At the HISS level, an O vacancy with 2 N in place of 2 O beside it near the interface of amorphous Al2O3 on amorphous InGaZnO4 (2.4 Å into the amorphous InGaZnO4 from interface 1) (remark: one site in one model; shallow levels aren't counted; a nearby site is lower; a lower state of another sort isn't counted; the defect moves or rebonds away from this site; includes a wider rearrangement of the stack) shows a stable charge state at the VBM of amorphous InGaZnO4 of 4 e and a most stable charge state when E_F lies at the CBM of a-InGaZnO4 of 0.00 e. At the HSE06 level, a V_O–2H complex near the a-SiO2/a-InGaZnO4 interface in model 2 (distance from interface 2 into the amorphous SiO2: 5.7 Å) (remark: one site in one model; shallow levels aren't counted; the passivant doesn't stay bonded at the defect; includes a wider rearrangement of the stack) shows a stable charge state at the VBM of amorphous InGaZnO4 of 4 e and a most stable charge state when E_F lies at the CBM of a-InGaZnO4 of 0.00 e.